Computed values

formula	space group	functional	remark	mixing energy relative to Sc₃InGa₂N₆ and Y₃InGa₂N₆ in the Cm structure [meV per atom]
YSc₂InGa₂N₆	No. 8	r2SCAN+SOC	doubtful: it includes the strain energy of another functional's geometry	28.18